Computed values

r2SCAN run on tetragonal WSi2 (I4/mmm, No. 139), suspended 2 nm diameter [110]-oriented nanowire, modeled as a periodic W36Si70 cell of 106 atoms finished: fractional coordination loss 1 − ⟨Z⟩/Z_bulk of the ideal cut (neighbors within 3.13 Å) = 13 %, fraction of undercoordinated atoms in the ideal bulk-cut structure = 43 %
r2SCAN run on trigonal Ta2N (P-3m1, No. 164), suspended 0.62 nm diameter [10-10]-oriented nanowire, modeled as a periodic Ta8N4 cell of 12 atoms finished: fractional coordination loss 1 − ⟨Z⟩/Z_bulk of the ideal cut (neighbors within 2.61 Å) = 17 %, fraction of undercoordinated atoms in the ideal bulk-cut structure = 50 %
r2SCAN run on PdSi (Pnma), free-standing 0.86 nm diameter [001] nanowire, 24 atoms per repeat, as Pd12Si12 finished: fractional coordination loss 1 − ⟨Z⟩/Z_bulk of the ideal cut (neighbors within 2.93 Å) = 30 %, fraction of undercoordinated atoms in the ideal bulk-cut structure = 79 %
r2SCAN run on cubic AlOs (Pm-3m, No. 221), suspended 0.8 nm diameter [110]-oriented nanowire, modeled as a periodic Al8Os8 cell of 16 atoms finished: fractional coordination loss 1 − ⟨Z⟩/Z_bulk of the ideal cut (neighbors within 3.12 Å) = 34 %, fraction of undercoordinated atoms in the ideal bulk-cut structure = 88 %